Al2CTa3 (space group P4132) by r2SCAN → electric field gradient V_zz at Ta -39.6 ×10²¹ V/m², EFG asymmetry (Ta) 0.90, magnitude of the Ta quadrupole coupling constant 3035 MHz, highest nuclear quadrupole resonance frequency of tantalum 593 MHz, electric field gradient V_zz at Al -1.17 ×10²¹ V/m², EFG asymmetry (Al) 0.00
Dion–Jacobson Ca2Nb3O10Rb by r2SCAN → electric field gradient V_zz at Rb 1.88 ×10²¹ V/m², EFG asymmetry (Rb) 0.00, magnitude of the Rb quadrupole coupling constant 6.07 MHz, highest nuclear quadrupole resonance frequency of rubidium 3.04 MHz, electric field gradient V_zz at Ca 1.01 ×10²¹ V/m², EFG asymmetry (Ca) 0.00
InNbO8Te2 (space group Pca21) by r2SCAN → electric field gradient V_zz at In -5.57 ×10²¹ V/m², EFG asymmetry (In) 0.13, magnitude of the In quadrupole coupling constant 104 MHz, highest nuclear quadrupole resonance frequency of indium 17.3 MHz, electric field gradient V_zz at Nb 7.88 ×10²¹ V/m², EFG asymmetry (Nb) 0.50
Ge2LaNi4 (space group R-3m) by r2SCAN → electric field gradient V_zz at La -5.11 ×10²¹ V/m², EFG asymmetry (La) 0.00, magnitude of the La quadrupole coupling constant 25.5 MHz, highest nuclear quadrupole resonance frequency of lanthanum 5.46 MHz, electric field gradient V_zz at Ge -3.10 ×10²¹ V/m², EFG asymmetry (Ge) 0.00